DFT (r2SCAN) run on Sc3RhZn [Cmcm] finished: 3d orbital population per Sc atom (occupied states) = 1.9, EF-referenced center of mass of the occupied Sc 3d partial DOS = -1.65 eV, 4d orbital population per Rh atom (occupied states) = 8.4, EF-referenced center of mass of the occupied Rh 4d partial DOS = -2.75 eV, 3d orbital population per Zn atom (occupied states) = 9.9, EF-referenced center of mass of the occupied Zn 3d partial DOS = -7.45 eV
DFT (r2SCAN) run on HfZr2Ni4Si4 [Immm] finished: 5d orbital population per Hf atom (occupied states) = 3.3, EF-referenced center of mass of the occupied Hf 5d partial DOS = -2.79 eV, 4d orbital population per Zr atom (occupied states) = 3.2, EF-referenced center of mass of the occupied Zr 4d partial DOS = -3.05 eV, 3d orbital population per Ni atom (occupied states) = 8.9, EF-referenced center of mass of the occupied Ni 3d partial DOS = -2.51 eV
DFT (r2SCAN) run on ytterbium monoxide [Fm-3m] finished: 5d orbital population per Yb atom (occupied states) = 1.1, EF-referenced center of mass of the occupied Yb 5d partial DOS = -4.96 eV, 4f orbital population per Yb atom (occupied states) = 13.7, EF-referenced center of mass of the occupied Yb 4f partial DOS = -0.31 eV, 2p orbital population per O atom (occupied states) = 4.8, EF-referenced center of mass of the occupied O 2p partial DOS = -5.88 eV
r2SCAN+rVV10 run on Cd5ZnBr12 [C2/m] finished: 4d orbital population per Cd atom (occupied states) = 10, DOS-weighted average of E − E_VBM over occupied Cd 4d states = -6.99 eV, 3d orbital population per Zn atom (occupied states) = 10, DOS-weighted average of E − E_VBM over occupied Zn 3d states = -5.38 eV, 4p orbital population per Br atom (occupied states) = 5.6, DOS-weighted average of E − E_VBM over occupied Br 4p states = -1.43 eV
DFT (r2SCAN) run on Ni2S [Cmc21] finished: 3d orbital population per Ni atom (occupied states) = 8.9, EF-referenced center of mass of the occupied Ni 3d partial DOS = -2.18 eV, 3p orbital population per S atom (occupied states) = 4.6, EF-referenced center of mass of the occupied S 3p partial DOS = -6.61 eV
DFT (r2SCAN) run on Y5AuGa4 [P4/mmm] finished: 4p orbital population per Ga atom (occupied states) = 2.2, EF-referenced center of mass of the occupied Ga 4p partial DOS = -2.19 eV
DFT (r2SCAN) run on Sr3Cu2In7 [R-3m] finished: 3d orbital population per Cu atom (occupied states) = 9.8, EF-referenced center of mass of the occupied Cu 3d partial DOS = -3.07 eV, 5s orbital population per In atom (occupied states) = 1.2, EF-referenced center of mass of the occupied In 5s partial DOS = -5.47 eV, 5p orbital population per In atom (occupied states) = 2.5, EF-referenced center of mass of the occupied In 5p partial DOS = -2.67 eV
DFT (r2SCAN) run on Sc6NiIr5 [Cmmm] finished: 3d orbital population per Sc atom (occupied states) = 1.9, EF-referenced center of mass of the occupied Sc 3d partial DOS = -2.93 eV, 3d orbital population per Ni atom (occupied states) = 8.9, EF-referenced center of mass of the occupied Ni 3d partial DOS = -2.01 eV, 5d orbital population per Ir atom (occupied states) = 8.1, EF-referenced center of mass of the occupied Ir 5d partial DOS = -3.17 eV
r2SCAN+rVV10 run on C10H6AgNO2 [C2/c] finished: 4d orbital population per Ag atom (occupied states) = 9.9, DOS-weighted average of E − E_VBM over occupied Ag 4d states = -2.09 eV, 2p orbital population per C atom (occupied states) = 2.6, DOS-weighted average of E − E_VBM over occupied C 2p states = -5.65 eV, 2p orbital population per O atom (occupied states) = 4.7, DOS-weighted average of E − E_VBM over occupied O 2p states = -4.03 eV
DFT (r2SCAN) run on Y4Pd3Si [Pmm2] finished: 4d orbital population per Y atom (occupied states) = 1.9, EF-referenced center of mass of the occupied Y 4d partial DOS = -2.25 eV, 4d orbital population per Pd atom (occupied states) = 9.3, EF-referenced center of mass of the occupied Pd 4d partial DOS = -3.54 eV, 3p orbital population per Si atom (occupied states) = 3.2, EF-referenced center of mass of the occupied Si 3p partial DOS = -2.28 eV
r2SCAN+rVV10 run on C10H12CuN4O6S2 [P-1] finished: 2p orbital population per N atom (occupied states) = 3.9, DOS-weighted average of E − E_VBM over occupied N 2p states = -5.93 eV, 1s orbital population per H atom (occupied states) = 0.5, DOS-weighted average of E − E_VBM over occupied H 1s states = -7.27 eV, 3p orbital population per S atom (occupied states) = 3.8, DOS-weighted average of E − E_VBM over occupied S 3p states = -4.25 eV
DFT (r2SCAN) run on Mg6RuGa2 [P-62m] finished: 4d orbital population per Ru atom (occupied states) = 8.0, EF-referenced center of mass of the occupied Ru 4d partial DOS = -1.84 eV, 4s orbital population per Ga atom (occupied states) = 1.6, EF-referenced center of mass of the occupied Ga 4s partial DOS = -6.00 eV, 4p orbital population per Ga atom (occupied states) = 3.3, EF-referenced center of mass of the occupied Ga 4p partial DOS = -2.59 eV
r2SCAN+U run on copper bismuth oxide [I4cm] finished: 2p orbital population per O atom (occupied states) = 5.0, DOS-weighted average of E − E_VBM over occupied O 2p states = -2.86 eV
DFT (r2SCAN) run on Ti3TaMn [C2/m] finished: 3d orbital population per Ti atom (occupied states) = 2.9, EF-referenced center of mass of the occupied Ti 3d partial DOS = -1.48 eV, 5d orbital population per Ta atom (occupied states) = 4.1, EF-referenced center of mass of the occupied Ta 5d partial DOS = -1.96 eV, 3d orbital population per Mn atom (occupied states) = 6.0, EF-referenced center of mass of the occupied Mn 3d partial DOS = -1.56 eV
DFT (r2SCAN) run on Sc2Pt2InAl3 [Cm] finished: 5p orbital population per In atom (occupied states) = 2.4, EF-referenced center of mass of the occupied In 5p partial DOS = -3.23 eV, 3p orbital population per Al atom (occupied states) = 2.3, EF-referenced center of mass of the occupied Al 3p partial DOS = -3.35 eV
r2SCAN+rVV10 run on ZnGe2F6 [C2/c] finished: 3d orbital population per Zn atom (occupied states) = 10, DOS-weighted average of E − E_VBM over occupied Zn 3d states = -4.57 eV, 4s orbital population per Ge atom (occupied states) = 1.7, DOS-weighted average of E − E_VBM over occupied Ge 4s states = -3.69 eV, 4p orbital population per Ge atom (occupied states) = 1.0, DOS-weighted average of E − E_VBM over occupied Ge 4p states = -2.94 eV
DFT (r2SCAN) run on La5Rh2Bi [I4/mcm] finished: 6s orbital population per Bi atom (occupied states) = 1.6, EF-referenced center of mass of the occupied Bi 6s partial DOS = -11.04 eV, 6p orbital population per Bi atom (occupied states) = 3.6, EF-referenced center of mass of the occupied Bi 6p partial DOS = -2.64 eV
r2SCAN+rVV10 run on Tl2AgUSe4 [P2/m] finished: 6s orbital population per Tl atom (occupied states) = 1.8, DOS-weighted average of E − E_VBM over occupied Tl 6s states = -4.92 eV, 6p orbital population per Tl atom (occupied states) = 1.0, 4d orbital population per Ag atom (occupied states) = 9.8, DOS-weighted average of E − E_VBM over occupied Ag 4d states = -3.58 eV, 6d orbital population per U atom (occupied states) = 2.6
DFT (r2SCAN) run on V3Fe4Ga [R-3m] finished: 4p orbital population per Ga atom (occupied states) = 3.0, EF-referenced center of mass of the occupied Ga 4p partial DOS = -3.66 eV
r2SCAN+rVV10 run on CoPtTe4 [P2/m] finished: 3d orbital population per Co atom (occupied states) = 8.0, EF-referenced center of mass of the occupied Co 3d partial DOS = -1.66 eV, 5d orbital population per Pt atom (occupied states) = 8.9, EF-referenced center of mass of the occupied Pt 5d partial DOS = -4.05 eV, 5s orbital population per Te atom (occupied states) = 1.9, EF-referenced center of mass of the occupied Te 5s partial DOS = -11.64 eV
DFT (r2SCAN) run on Sr2CuZn3Sn4 [P-4m2] finished: 3d orbital population per Cu atom (occupied states) = 9.8, EF-referenced center of mass of the occupied Cu 3d partial DOS = -2.85 eV, 3d orbital population per Zn atom (occupied states) = 10, EF-referenced center of mass of the occupied Zn 3d partial DOS = -7.70 eV, 5s orbital population per Sn atom (occupied states) = 1.7, EF-referenced center of mass of the occupied Sn 5s partial DOS = -7.41 eV
DFT (r2SCAN) run on Sc6SnGe2S3 [C2/m] finished: 3d orbital population per Sc atom (occupied states) = 1.8, EF-referenced center of mass of the occupied Sc 3d partial DOS = -2.54 eV, 5s orbital population per Sn atom (occupied states) = 1.4, EF-referenced center of mass of the occupied Sn 5s partial DOS = -7.43 eV, 5p orbital population per Sn atom (occupied states) = 3.2, EF-referenced center of mass of the occupied Sn 5p partial DOS = -1.91 eV
r2SCAN+rVV10 run on C13H20BrNO2 [P-1] finished: 2p orbital population per C atom (occupied states) = 2.9, DOS-weighted average of E − E_VBM over occupied C 2p states = -4.81 eV, 1s orbital population per H atom (occupied states) = 0.7, DOS-weighted average of E − E_VBM over occupied H 1s states = -5.30 eV, 2p orbital population per O atom (occupied states) = 4.7, DOS-weighted average of E − E_VBM over occupied O 2p states = -3.38 eV
DFT (r2SCAN) run on RbK2IF8 [I-4m2] finished: 4p orbital population per Rb atom (occupied states) = 6.0, DOS-weighted average of E − E_VBM over occupied Rb 4p states = -7.31 eV, 3p orbital population per K atom (occupied states) = 6.0, DOS-weighted average of E − E_VBM over occupied K 3p states = -10.24 eV, 5p orbital population per I atom (occupied states) = 1.8, DOS-weighted average of E − E_VBM over occupied I 5p states = -5.67 eV